DFT results

Zn_Mg in Ca3Mg2Ag intermetallic (P4/mmm, no. 123) (substituted fraction x = 1/8) was studied in DFT-HSE06, where its density of states within about 0.4 eV of the Fermi level equals 0.629 states/eV per atom.
A neutral C interstitial in ZrRh2Cu (P4/mmm) (32-atom cell, from the pure elements) was studied in PET-OMat-S (machine-learned potential), where its formation energy equals 0.10 eV.